Computed values

1. barium samarium nickel oxide BaSm₂NiO₅ (space group Immm): r2SCAN+U G 69 GPa, elastic modulus (E) 177 GPa
2. chromium gallium nitride Cr₃GaN (space group P-4m2), wavelength: 633, thickness: 10: r2SCAN, from the optical spectrum free-carrier plasma energy 2.82 eV